DFT results

Sr-Nb-Sn compound SrNb6Sn6 [P6/mmm], neutral Nb-on-Sn antisite defect (site 3 of 3), 26-atom cell, chemical potentials of the pure elements
functional: MACE-MPA-0 (machine-learned potential)
formation energy: 2.15 eV

Ca-Au-Zn compound Ca5AuZn4 [P4/mmm], neutral Zn vacancy defect (site 1 of 2), 40-atom cell, chemical potentials of the pure elements
functional: r²SCAN+SOC
remark: doubtful: it includes the strain energy of another functional's geometry
formation energy: 0.75 eV

SrCo2GeN [Cmcm], neutral Co-on-Ge antisite defect, 30-atom cell, chemical potentials of the pure elements
functional: PBEsol
formation energy: 2.61 eV

Ga3Al5As8 [Pmm2], neutral As vacancy (site 5 of 6), 64-atom cell, from the pure elements
functional: vdW-DF2
remark: doubtful: it includes the strain energy of another functional's geometry
formation energy: 2.69 eV

YNi2Al3 [P6/mmm], neutral Y vacancy (6-fold site), 36-atom cell, from the pure elements
functional: r2SCAN
formation energy: 3.66 eV

Sr-In-Al compound Sr5InAl8 [R-3m], neutral Al vacancy defect (3-fold site), 28-atom cell, chemical potentials of the pure elements
functional: r2SCAN
formation energy: 1.38 eV

tantalum niobium phosphide Ta3Nb5P8 [P1], neutral Nb-on-Ta antisite defect (site 1 of 2), 32-atom cell, chemical potentials of the pure elements
functional: HSE06
remark: doubtful: it includes the strain energy of another functional's geometry
formation energy: -0.15 eV

lanthanum yttrium scandium selenide La3Y3ScSe8 [R-3m], neutral Y vacancy defect, 30-atom cell, chemical potentials of the pure elements
functional: AM05
remark: doubtful: it includes the strain energy of another functional's geometry
formation energy: 2.06 eV

tin germanide SnGe6 [R-3m], neutral interstitial H, Ge-rich limit, 42-atom supercell
functional: PBEsol
formation energy: 1.15 eV

Al2PAs [R3m], neutral As-on-P antisite defect (site 4 of 4), 48-atom cell, chemical potentials of the pure elements
functional: SCAN+rVV10
remark: doubtful: it includes the strain energy of another functional's geometry
formation energy: 0.29 eV

Y-Pd-In compound Y3Pd2In3 [P31m], neutral Y vacancy defect, 24-atom cell, chemical potentials of the pure elements
functional: PBEsol
formation energy: 3.08 eV

tantalum vanadium chromium carbide Ta4VCrC4 [R-3m], neutral C vacancy defect (next to 3 Ta and 3 V), 40-atom cell, chemical potentials of the pure elements
functional: r2SCAN
formation energy: 1.67 eV

Ta-Ir compound TaIr5 [Cmmm], neutral Ir vacancy defect (site 2 of 3), Ta-rich limit, 36-atom supercell
functional: r²SCAN+SOC
remark: doubtful
formation energy: 1.72 eV

In6P2AsSb3 [Pm], neutral Sb vacancy (site 3 of 3), 24-atom cell, from the pure elements
functional: PBEsol
formation energy: 1.82 eV

Hf-Rh-Pt-Zn compound HfRhPtZn [I-4m2], neutral Pt vacancy defect, 32-atom cell, chemical potentials of the pure elements
functional: PET-MAD-S 1.6 (machine-learned potential)
formation energy: 3.13 eV

Hf2FePdCu2Al2 [Pmm2], neutral Al vacancy defect, 32-atom cell, chemical potentials of the pure elements
functional: PBEsol
formation energy: 3.37 eV

tungsten titanium silicide W3Ti5Si8 [Pmm2], neutral Ti vacancy defect (site 3 of 3), 32-atom cell, chemical potentials of the pure elements
functional: PBEsol
formation energy: 2.81 eV

Nb2Mn3Pt [R-3m], neutral Pt-on-Nb antisite, 24-atom cell, from the pure elements
functional: r2SCAN
formation energy: 0.28 eV

magnesium cadmium zinc oxide Mg3CdZn4O8 [P3m1], neutral Zn-on-Mg antisite defect (site 2 of 3), 48-atom cell, chemical potentials of the pure elements
functional: AM05
remark: doubtful: it includes the strain energy of another functional's geometry
formation energy: 2.34 eV

Mg-Hf-Fe compound MgHfFe4 [F-43m], neutral Fe-on-Hf antisite defect, 24-atom cell, chemical potentials of the pure elements
functional: SevenNet-l3i5 (machine-learned potential)
formation energy: 1.51 eV

Ga3PAsSb [P3m1], neutral As vacancy defect (site 2 of 2), 36-atom cell, chemical potentials of the pure elements
functional: r2SCAN
remark: doubtful
formation energy: 2.77 eV

indium gallium aluminum phosphide InGaAl2P4 [Pmm2], neutral Al self-interstitial, 64-atom cell, chemical potentials of the pure elements
functional: MACE-MPA-0 (machine-learned potential)
formation energy: 1.93 eV

TiSnS2Se2 [P-3m1], neutral Se vacancy, 54-atom cell, from the pure elements
functional: PET-OMat-S+D3(BJ) (machine-learned potential)
formation energy: 1.16 eV

Sr-Ca-Cu compound Sr2CaCu2 [P4/mbm], neutral Sr-on-Ca antisite defect, 30-atom cell, chemical potentials of the pure elements
functional: rev-vdW-DF2
remark: doubtful: it includes the strain energy of another functional's geometry
formation energy: 0.13 eV

InSbCl6 [P312], neutral Cl vacancy defect, 24-atom cell, chemical potentials of the pure elements
functional: r²SCAN+D3(BJ)-ATM
remark: doubtful: it includes the strain energy of another functional's geometry
formation energy: 2.79 eV

Ga2Al6N7P [P3m1], neutral Al vacancy defect (site 5 of 6), 48-atom cell, chemical potentials of the pure elements
functional: r2SCAN
formation energy: 1.52 eV

Ta2RuPt [I4/mmm], neutral Pt-on-Ta antisite, 32-atom cell, from the pure elements
functional: PBEsol
formation energy: -0.35 eV

InGa2Sn [P4/nmm], neutral Ga vacancy (8-fold site), 32-atom cell, from the pure elements
functional: PBEsol
formation energy: 0.36 eV

Nb-Rh compound Nb7Rh [R-3m], neutral Nb vacancy defect (site 2 of 3), Rh-rich limit, 32-atom supercell
functional: PBEsol
formation energy: 2.61 eV

rubidium manganese selenide Rb2Mn3Se4 [Ibam], neutral Mn vacancy defect (site 1 of 2), 36-atom cell, chemical potentials of the pure elements
functional: PBEsol
remark: not the ground state
formation energy: 0.35 eV

Ta4IrCo [P4/mcc], neutral Co vacancy, 24-atom cell, from the pure elements
functional: PBEsol
formation energy: 2.99 eV

Ta5Se2, neutral Se vacancy in a sheet, 28-atom cell, Se-rich
functional: PET-OMat-S (machine-learned potential)
formation energy: 2.61 eV